Computed values

Q: What does LAK on r²SCAN geometries give for a Ga atom (bonded to 4 O; 3.49 Å from the defect) at an O vacancy holding two H (charge 0; as two H on metals; the missing O was bonded to 2 Ga and 1 Zn; nearest metals Ga at 1.7 Å, Ga at 1.9 Å, Zn at 2.0 Å, Zn at 3.8 Å and In at 3.9 Å) in InGaZnO4 with an amorphous structure (remark: such values missed their lab check; a learned potential made the glass)?
A: The ⁷¹Ga NMR quadrupolar coupling parameter C_Q is 10.8 MHz.